First-principles data

We ran rev-vdW-DF2 on cleavage of Si<sub>3</sub>H<sub>8</sub>* into SiH<sub>3</sub>SiH<sub>2</sub>SiH<sub>2</sub>* + H* on a NbSi<sub>2</sub>(10-12) slab terminated by Si and pre-covered by 7.8 CH<sub>3</sub> per nm² (periodic surface cell of 1.53 square nanometres) (remark: this method missed its lab check on clean surfaces' barriers; the surface itself rearranges; may include a further rebuilding of the surface; getting through the layer probably has a higher barrier; it binds differently on the clean surface; the top lies below the separated reactants or products) and found that its energy of the transition state less that on the clean surface, both relative to the gas is 1.07 eV.

When a C vacancy complexed with Si-site vanadium in 4H-carborundum in P6<sub>3</sub>mc (on h-site C and h-site Si, spin moment 0 μB for charge -1 and 1 μB for charge -2, metastable state at charge -2) is calculated with HSE06 (remark: such barriers missed their lab check, and real ones can be far lower), the Marcus capture barrier (electron capture at charge -1) is 0.02 eV.